## reaction of [WO(O2)(OH)2(H2O)2] with H2O2 in water to give [WO(O2)2(H2O)2] and 2 H2O, ligand, in any protonation state: peroxide
LC-ωPBE-D3(BJ)/SMD//B3LYP-D4 with no outer waters results
remark: not checked against measurements, and ωB97M-V/SMD's mean absolute error on binding constants is 8.1 log units
log_10 K (25 °C): 2.4

## the aqueous equilibrium [Zr(OH)2(H2O)6]²⁺ + C2H2O4 ⇌ [Zr(C2O4)(H2O)6]²⁺ + 2 H2O, ligand, in any protonation state: oxalate
ωB97M-V/SMD//B3LYP-D4 with 12 explicit outer waters plus a DLPNO-CCSD(T) correction found without them results
remark: not checked against measurements, and ωB97M-V/SMD's mean absolute error on binding constants is 1.8 log units
log_10 K (25 °C): 10.3